Computed values

Q: What does r2SCAN+D3(BJ) give for AlGaP2 (C2/m, #12) (at 2 GPa)?
A: The V/N is 20.0 Å^3/atom.

Task: estimate the r2SCAN meta-GGA result for Hf4AsC2S (P-6m2, #187).
Answer: ΔH_f -1.33 eV per atom